Calculated properties

According to DD-r2SCANH with spin-orbit coupling, gallium antimonate (I41md) has a bandgap difference (lowest direct − fundamental, DD-r2SCANH) of 0.00 eV.
According to hybrid DFT (HSE06), HgHfO3 (R-3c) has a theoretical minimum direct band gap of 2.81 eV.
According to hybrid DFT (HSE06), RbScO2 (R-3m) has a heat of formation of -2.76 eV atom⁻¹.
At the r2SCAN+U level, Rb2HgCoF6 (Fm-3m) shows a net magnetic moment μ of 0.00 Bohr magnetons per atom.
At the DFT (r2SCAN) level, SrCm2O4 (Cmcm) shows a theoretical density of 9.48 g/cm³, an energy above the convex hull of competing phases of 41 meV atom⁻¹ and a cohesion energy of 6.27 eV atom⁻¹.
At the r2SCAN+rVV10 level, Zr2Te3Cl4 (P1) shows a mean atomic volume of 30.7 A^3/atom.
According to DFT (r2SCAN), SrMg2As2 (P-3m1) (no spin) has a modulus of rigidity of 40 GPa and a Young's modulus E of 95 GPa.
According to r2SCAN+rVV10, CoSi(OH)6 (P1) has a net magnetic moment μ of 0.00 Bohr magnetons per atom.
According to DFT (r2SCAN), B3O4F (Pna21) has an electronic contribution to the dielectric constant from r2SCAN of 2.67.
At the DFT (r2SCAN) level, LaIr2B (Cmcm) shows a theoretical density of 13.32 g/cm³, an energy above the convex hull of competing phases of 97 meV atom⁻¹, a cohesion energy of 6.82 eV atom⁻¹ and a Fermi-level density of states of 0.13 per eV per atom.
According to hybrid DFT (HSE06), Rb2NaRhF6 (Fm-3m) has a theoretical minimum direct band gap of 4.49 eV.
At the DFT (PBE) level, TaMoN2 (P63/mmc) shows a modulus of rigidity of 242.5 GPa and a Young's modulus E of 587 GPa.
According to DFT (r2SCAN), Na4FeO3 (Cmc21) has a theoretical density of 2.56 g/cm³ and a cohesion energy of 3.67 eV atom⁻¹. As measured, Na4FeO3 (Cc) has a density of 2.75 g/cm³ (single crystal).
According to DFT (r2SCAN), Ba3Ti2O7 (C2) has a theoretical minimum direct band gap of 4.63 eV.
At the DFT (r2SCAN) level, W2CrB5 (Amm2) shows a heat of formation of -0.28 eV atom⁻¹.
According to DFT (PBE), KAl2S2I3 (P-1) has a theoretical density of 2.27 g/cm³, an energy above the convex hull of competing phases of 21 meV atom⁻¹ and a cohesion energy of 3.28 eV atom⁻¹.
At the r2SCAN+rVV10 level, Nb6O12I7 (C2/m) shows a net magnetic moment μ of 0.00 Bohr magnetons per atom.
According to DFT (r2SCAN), Sr2CaAg2 (P4/mbm) has a mean atomic volume of 32.8 A^3/atom.
At the DFT (r2SCAN) level, V2CN (R-3m) shows a heat of formation of -0.87 eV atom⁻¹.
According to hybrid DFT (HSE06), CaAgBr3 (R-3m) has a theoretical minimum direct band gap of 3.10 eV.
According to r2SCAN+rVV10, PdPt2Cl6 (P-1) has a net magnetic moment μ of 0.00 Bohr magnetons per atom.
According to r2SCAN+rVV10, BaIn2O4 (Fd-3m) has a heat of formation of -2.16 eV atom⁻¹.
At the hybrid DFT (HSE06) level, shandite Co3InSnS2 shows a theoretical minimum direct band gap of 0.83 eV.
According to hybrid DFT (HSE06), ErAgTe2 (P3m1) (remark: 4f levels left out) has a theoretical minimum direct band gap of 2.49 eV.
At the r2SCAN+U level, Cs2LiFeF6 (P4/mmm) shows a theoretical band-gap energy of 3.45 eV.
According to DFT (PBE), Cr5MnB4 (P4/m) (without spin polarization) has a mean atomic volume of 8.8 A^3/atom.
According to DFT (r2SCAN), Mn2Ni4InSn (I41/amd) has a heat of formation of -0.23 eV atom⁻¹.
According to DFT (PBE), MgHfCo4 (F-43m) has a theoretical density of 9.13 g/cm³, an energy above the convex hull of competing phases of -34 meV atom⁻¹, a cohesion energy of 4.90 eV atom⁻¹ and a Fermi-level density of states of 1.19 per eV per atom.
According to r2SCAN+rVV10, diindium tritelluride (C2/m) has a theoretical density of 5.57 g/cm³, an energy above the convex hull of competing phases of 44 meV atom⁻¹ and a cohesion energy of 2.94 eV atom⁻¹. When In2Te3 (F-43m) is measured, the density is 5.8 g/cm³ and the cohesive energy is 2.72 eV per atom (heats of formation).
According to DFT (r2SCAN), NaPS3 (P21) has a net magnetic moment μ of 0.00 Bohr magnetons per atom.
At the DFT (r2SCAN) level, lithium indium sulfide (Cm) shows a gravimetric O2 uptake in the first step of 13.8 %.
According to r2SCAN+rVV10, KGaRu2O6 (C2/m) has a mean atomic volume of 14.5 A^3/atom.